Simulation summary

Q: What does SCAN give for orthorhombic ordered Cs0.5K0.25Rb0.25Mg0.5Cd0.5Sb [Fmm2]?
A: The hole mass (harmonic mean over directions) is 0.385 m_e and the energy of mixing from CsRbMgCdSb2 and CsKMgCdSb2 in the Pmm2 structure is -0.107 meV/atom.

Task: estimate the r2SCAN meta-GGA result for tetragonal Cr3Pd2 (110) [I4/mmm] (5.9 Å thin film) (remark: doubtful).
Answer: mean distance to the nearest neighbour 2.526 Å, distance between the film's outermost nuclei 4.373 Å and shortest distance between two atoms 2.444 Å

Q: What does DFT-LDA give for orthorhombic CuK2NbSe4 (010) [Fddd] (16.7 Å thin film) (remark: doubtful: it includes the strain energy of another functional's geometry)?
A: The surface energy is 0.27 J/m2.

Q: What does r2SCAN meta-GGA give for tetragonal Mo4RhV5 (101) [P4/mmm] (5.9 Å thin film)?
A: The calculated band gap is 0.00 eV.

Task: estimate the r²SCAN+D3(BJ) result for a two-dimensional structure of monoclinic Bi2OS2 [C2/m] (1-layer-thick film).
Answer: mean electron mass 0.64 m_e

Task: estimate the r2SCAN meta-GGA result for a neutral Mo vacancy (site 4 of 4) in TaMo4CN4 [P3m1] (40-atom cell).
Answer: mean outward shift of the defect site's first shell of neighbours 0.055 Å and largest shift of a host atom 0.135 Å

Q: What does r2SCAN meta-GGA give for monoclinic ordered Ga0.7Al0.3 (100) [C2/m] (7.4 Å thin film)?
A: The surface energy is 0.69 J/m2.

Task: estimate the DFT (PBEsol) result for monoclinic CSi8Sn [Cm].
Answer: lowest optical phonon at the zone centre (negative if imaginary) 68.02 cm⁻¹

Q: What does PET-OMat-S (machine-learned potential) give for Fe5Sn [P-3m1] (remark: without LO-TO splitting)?
A: The top optical phonon is 283 cm-1.

Q: What does HISS give for monoclinic GeO2 (110) [C2/m] (11.3 Å thin film)?
A: The calculated band gap is 4.54 eV.
Experiment gives bulk GeO2 (rutile, P42/mnm) a band gap of 4.68 eV.

Q: What does HSE06 hybrid DFT give for orthorhombic B2CoMn (010) [Pmc21] (11.9 Å thin film)?
A: The calculated band gap is 0.00 eV.

Task: estimate the TM result for a neutral Ge vacancy (V(Ge)) (4-fold site) in tetragonal AsAu4Ge3Sr2 [P-4m2] (30-atom supercell, referenced to the pure elements) (remark: doubtful: it includes the strain energy of another functional's geometry).
Answer: defect formation energy 0.56 eV

Task: estimate the PET-OMAD-S (machine-learned potential) result for Zn substituting for Li in LiCuAl2Se4 [I-4] (1 in 8).
Answer: substitution energy 1.40 eV

Task: estimate the r2SCAN meta-GGA result for a neutral O vacancy (V(O)) (site 2 of 4) in monoclinic O8SiTi3 [P2/m] (periodic cell with 48 atoms) (remark: doubtful).
Answer: net spin moment of the cell 2 μB and largest spin moment on one atom 0.296 μB

Task: estimate the HSE06 hybrid DFT result for orthorhombic BiBrMnSe2 (001) [Pnma] (12.7 Å thin film) (remark: not the ground state).
Answer: calculated band gap 1.26 eV

Q: What does HSE06 hybrid DFT give for O at the F position (O(F)) in trigonal F6Li2Ti [P-31m] (5.56% O-doped)?
A: The calculated gap between filled and empty levels is 3.569 eV, the net spin moment of the cell is 1 μB and the largest spin moment on one atom is 0.838 μB.

Task: estimate the DFT-LDA result for Sb at the Al position (Sb(Al)) (6-fold site) in δ-Al3Ni2 [P-3m1] (substitution level 1/18) (remark: doubtful: it includes the strain energy of another functional's geometry).
Answer: substitution energy 1.28 eV

Q: What does DFT (PBEsol) give for rhombohedral Fe3Sb2Ti2 [R3m] (remark: doubtful)?
A: The mean electron mass is 2.95 m_e.

Q: What does DFT (PBEsol) give for W at the Ti position (W(Ti)) in LiNbO3-type MgO3Ti (substitution level 1/8)?
A: The reflectance at 589 nm is 15.36 %, the refractive index at 589 nm is 2.289, the extinction coefficient at 589 nm is 0.001, the refractive index at 193 nm is 2.268 and the extinction coefficient at 193 nm is 0.930.

Q: What does TM give for tetragonal CoNi4Rh4 (110) [I4/mmm] (10.8 Å thin film)?
A: The net moment is 0.83 μB/atom.

Task: estimate the DFT (PBEsol) result for rhombohedral HfP2Sc (10-10) [R-3m] (10.6 Å thin film).
Answer: work function 4.07 eV

Q: What does HSE06 hybrid DFT give for Hg at the Au position (Hg(Au)) (5-fold site) in orthorhombic AlAu3Sr2Zn4 [C222] (substitution level 1/9)?
A: The density of states within about 0.4 eV of the Fermi level is 0.392 states/eV per atom.

Task: estimate the r²SCAN+rVV10 result for stannite-type CdCu2SnTe4.
Answer: calculated widest gap near the Fermi level 0.402 eV and calculated gap between filled and empty levels 0.192 eV

Task: estimate the HSE06 hybrid DFT result for tetragonal La2O (110) [P4/mmm] (7.7 Å thin film).
Answer: calculated band gap 0.00 eV

Q: What does DFT-LDA give for a neutral Mo interstitial in VMo2CrO6 [R3] (40-atom cell) (remark: doubtful)?
A: The net spin moment of the cell is 0.174 μB and the largest spin moment on one atom is 0.116 μB.

Q: What does r²SCAN+SOC give for Ti at the Al position (Ti(Al)) in cubic Al12W [Im-3] (4.17% Ti-doped)?
A: The density of states within about 0.4 eV of the Fermi level is 0.369 states/eV per atom.

Q: What does DFT (PBEsol) give for monoclinic GeIn2Te6 (100) [C2/c] (12.4 Å thin film)?
A: The surface energy is 0.38 J/m2.

Q: What does DD-r²SCANH give for Pt at the Mg position (Pt(Mg)) in tetragonal As2GeMg [I-42d] (substitution level 1/8) (remark: doubtful)?
A: The calculated widest gap near the Fermi level is 0.450 eV and the calculated gap between filled and empty levels is 0.450 eV.

Task: estimate the HSE06 hybrid DFT result for a thin (110)-oriented layer of PdPt8 (approximately 12 Å thick, {100} in cubic notation, with ruthenium replacing the outermost platinum).
Answer: density of states within about 0.2 eV of the Fermi level 0.916 states/eV per atom

Q: What does DFT (PBEsol) give for the (110) surface of Ag4Zn5Al [P4/mmm] (5.9 Å film)?
A: The work function is 4.43 eV.

Task: estimate the DFT (PBEsol) result for trigonal CdMgSe3Zn (11-20) [P3m1] (4.2 Å thin film).
Answer: ionization energy 5.96 eV

Q: What does r2SCAN meta-GGA give for Ag at the Rh position (Ag(Rh)) in orthorhombic RhSiTa [Pnma] (25% Ag-doped)?
A: The density of states within about 0.4 eV of the Fermi level is 0.425 states/eV per atom.